Computed values

crystal; space group; case; method; elastic strain energy [meV per atom]; uniaxial tensile stress (negative in compression) [GPa]
ordered Si0.5Ge0.5; P-3m1, #164; uniaxially strained by +2.4% along [0001]; GFN1-xTB (tight binding); 5.453; 3.103